AbBcBbA BcCaCcB-stacked bilayer MoSi2N4 with parallel layer orientation, -4% equibiaxial strain, bottom-up stacking notation, uppercase anions by HSE06 on r2SCAN+rVV10 geometries (remark: not checked against measurements) → K-point valence band edge referenced to the upper vacuum level -6.262 eV, layer-projected weight of the valence band maximum (VBM) on layer 1 from the bottom 100 %, layer-projected weight of the valence band maximum (VBM) on layer 2 from the bottom 0.00 %, K-point conduction-band minimum (CBM) measured from the upper-surface vacuum level -2.969 eV, proportion of the conduction-band-edge state localised in layer 1 from the bottom 0.00 %, proportion of the conduction-band-edge state localised in layer 2 from the bottom 100 %
parallel-aligned GaS homobilayer with AbbA-BccB stacking order, P = 1 GPa along the layer normal, ABC notation starting at the bottom, uppercase for anion sites by DFT (LDA) (remark: not checked against measurements) → energy of the valence band top measured from the vacuum level above -5.994 eV, E_CBM w.r.t. the vacuum above the top surface -4.139 eV
bilayer ZnI2 in the CdI2 structure, parallel, AbC BcA stacked, registry given bottom first, anions in caps by optB86b-vdW (remark: not checked against measurements) → energy of the valence band top measured from the vacuum level above -6.128 eV, E_CBM w.r.t. the vacuum above the top surface -4.408 eV
AbA BcB-stacked Janus bilayer MoSSe (S-Mo-Se/Se-Mo-S), +4% equibiaxial strain, bottom-up stacking notation, uppercase anions by DFT (LDA) (remark: not checked against measurements) → energy of the valence band top measured from the vacuum level above -5.795 eV, E_CBM w.r.t. the vacuum above the top surface -5.153 eV
heterobilayer of SnSSe over SnS2, stacked AbC BaC, with atomic planes S, Sn, Se from the bottom up in the upper layer, stacking written from the bottom layer up, anion sites capitalized, lattice mismatch fully accommodated by strain by DFT (LDA) (remark: not checked against measurements) → energy of the valence band top measured from the vacuum level above -6.001 eV, E_CBM w.r.t. the vacuum above the top surface -5.275 eV
bilayer of GaSe-type GaInS2 (S-In-Ga-S from the bottom) on GaSe-type GaInS2 (S-Ga-In-S from the bottom) in AbbA CbbC stacking, registry given bottom first, anions in caps by r2SCAN+rVV10 (remark: not checked against measurements) → valence band maximum with respect to the top-side vacuum level, at 0.21 of the Γ→K distance -6.123 eV, layer-projected weight of the valence band maximum (VBM) on layer 1 from the bottom 50 %, layer-projected weight of the valence band maximum (VBM) on layer 2 from the bottom 50 %, conduction band minimum at Γ relative to the top vacuum level -4.118 eV, proportion of the conduction-band-edge state localised in layer 1 from the bottom 50 %, proportion of the conduction-band-edge state localised in layer 2 from the bottom 50 %
bilayer of BiTeI (Te-Bi-I from the bottom) on BiTeI (I-Bi-Te from the bottom) in AcB AcB stacking, registry given bottom first, anions in caps by DFT (LDA) (remark: not checked against measurements) → energy of the valence band top measured from the vacuum level above -5.422 eV, E_CBM w.r.t. the vacuum above the top surface -4.537 eV
a bilayer of α-In2Se3-type Al2Te3 (fourfold side up) on α-In2Se3-type Al2Te3 (fourfold side down) in AbBcA BcAaB stacking, sites lettered from the bottom, anions in capitals by r2SCAN+rVV10 (remark: not checked against measurements) → VBM with respect to the top-side vacuum level (at 0.30 of the way from Γ to M) -4.401 eV, layer-projected weight of the valence band maximum (VBM) on layer 1 from the bottom 50 %, layer-projected weight of the valence band maximum (VBM) on layer 2 from the bottom 50 %, vacuum-aligned CBM (top-side vacuum, 0.87 of the way from Γ to M) -3.324 eV, proportion of the conduction-band-edge state localised in layer 1 from the bottom 50 %, proportion of the conduction-band-edge state localised in layer 2 from the bottom 50 %
a parallel bilayer of MgCl2 on PtSe2 in AbC BcA stacking, sites lettered from the bottom, anions in capitals, strained to a common lattice by r2SCAN+rVV10 (remark: not checked against measurements) → VBM with respect to the top-side vacuum level (at 0.12 of the way from Γ to M) -5.762 eV, layer-projected weight of the valence band maximum (VBM) on layer 1 from the bottom 100 %, layer-projected weight of the valence band maximum (VBM) on layer 2 from the bottom 0.00 %, vacuum-aligned CBM (top-side vacuum, 0.44 of the way from Γ to M) -4.209 eV, proportion of the conduction-band-edge state localised in layer 1 from the bottom 99 %, proportion of the conduction-band-edge state localised in layer 2 from the bottom 1 %
parallel bilayer of boron phosphide in Ab Bc stacking, registry given bottom first, anions in caps by optB86b-vdW (remark: not checked against measurements) → energy of the valence band top measured from the vacuum level above -5.184 eV, E_CBM w.r.t. the vacuum above the top surface -4.398 eV
an SnS-type monolayer of SiTe, relaxed from a polar start by DFT (r2SCAN) (remark: not checked against measurements; another form is lower than the polar one) → energy of the valence band top measured from the vacuum level above -3.797 eV, E_CBM w.r.t. the vacuum above the top surface -3.321 eV
bilayer of H-MoSeTe (Te-Mo-Se from the bottom) on H-MoSeTe (Se-Mo-Te from the bottom) in AbA CbC stacking, registry given bottom first, anions in caps by optB86b-vdW (remark: not checked against measurements) → energy of the valence band top measured from the vacuum level above -5.665 eV, E_CBM w.r.t. the vacuum above the top surface -4.463 eV
parallel AbC BccB stacking of a GaSe-prototype AlSe layer on a HfSe2 layer, stacking written from the bottom layer up, anion sites capitalized, lattice mismatch fully accommodated by strain by rev-vdW-DF2 (remark: not checked against measurements) → energy of the valence band top measured from the vacuum level above -5.665 eV, E_CBM w.r.t. the vacuum above the top surface -5.139 eV
parallel bilayer of GaSe-type InTe in AbbA BccB stacking, registry given bottom first, anions in caps by DFT (LDA) (remark: not checked against measurements) → energy of the valence band top measured from the vacuum level above -5.188 eV, E_CBM w.r.t. the vacuum above the top surface -4.231 eV
bilayer of α-In2Se3-type In2Te3 (fourfold side down) on α-In2Se3-type In2Te3 (fourfold side up) in AcBbA BaAcB stacking, registry given bottom first, anions in caps by r2SCAN+rVV10 (remark: not checked against measurements) → VBM with respect to the top-side vacuum level (at 0.29 of the way from Γ to M) -5.791 eV, layer-projected weight of the valence band maximum (VBM) on layer 1 from the bottom 50 %, layer-projected weight of the valence band maximum (VBM) on layer 2 from the bottom 50 %, conduction band minimum at Γ relative to the top vacuum level -4.985 eV, proportion of the conduction-band-edge state localised in layer 1 from the bottom 50 %, proportion of the conduction-band-edge state localised in layer 2 from the bottom 50 %
α-In2Se3-like monolayer Al2Se3, relaxed from polar initial positions, fourfold metal on the lower side, sixfold on the upper by PBEsol with spin-orbit coupling (remark: not checked against measurements; another form is lower than the polar one) → vacuum-aligned VBM at Γ (upper-side vacuum) -6.389 eV, conduction band edge at M with respect to the vacuum level above the slab -4.901 eV